First-principles data

rhombohedral Tl2LaRbI6 in R3, #146, neutral thallium vacancy (VTl) (site 2 of 2), 30-atom cell, from the pure elements | DFT-r2SCAN | defect formation energy 2.31 eV
monoclinic Zn5HgS3Se3 in Pm, #6, neutral selenium vacancy (VSe) (site 2 of 3), 24-atom cell, from the pure elements | DFT-PBEsol | defect formation energy 3.60 eV